Calculated properties

Within PBE, GaAlNP (Pmm2) (remark: doubtful: it includes the strain energy of another functional's geometry) is found to have a ΔHf of -0.44 eV/atom.
Within optB86b-vdW, In6P3SbAs2 (P31m) (remark: doubtful: it includes the strain energy of another functional's geometry) is found to have a ΔHf of -0.13 eV/atom.
Within PBEsol, Pt₃NiSi₄ (Cmc2₁) is found to have a ΔHf of -0.70 eV/atom.
Within PBE, sulvanite-type Cu₃TaSe₄ is found to have a ΔHf of -0.52 eV/atom.